First-principles data

[r2SCAN+U] KV4O2F5 (Pmm2): heat of formation = -2.64 eV/atom
[DFT-r2SCAN] BaTiS3 (Cmc21): heat of formation = -1.94 eV/atom
[DFT-r2SCAN] ordered Hg0.8Cd0.2S (P3221): heat of formation = -0.34 eV/atom
[DFT-PBE] Mg3Ag4Sn5 (P-43m): heat of formation = -0.11 eV/atom
[DFT-r2SCAN] YIrGa (P-62m), without spin polarization: heat of formation = -0.91 eV/atom
[DFT-PBE] SrRh2P2 (I4/mmm): heat of formation = -0.96 eV/atom
[r2SCAN+U] MnSiF6 (P-31c): heat of formation = -3.28 eV/atom
[DFT-r2SCAN] LiIn2 (F-43m): heat of formation = -0.22 eV/atom
[DFT-PBE] ZrTaSi (P4/nmm): heat of formation = -0.71 eV/atom
[DFT-r2SCAN] KFe2S3 (Cmcm): heat of formation = -0.91 eV/atom
[DFT-r2SCAN] GdAl2 (P63/mmc): heat of formation = -0.55 eV/atom
[r2SCAN+rVV10] CuAlBr4 (P-42c): heat of formation = -0.96 eV/atom